Calculated properties

5-atom Ti cluster on the Rh(111) surface, lowest form found, unreacted with the surface by r2SCAN+rVV10 (remark: this method missed its lab check; a larger cell may hold a lower, longer shape; rests on an intact structure that is metastable against reacting with the surface; the program warned about an electronic state; the slab's magnetism may be an artefact) -> fragmentation energy into adsorbed clusters of 3 and 2 atoms -0.97 eV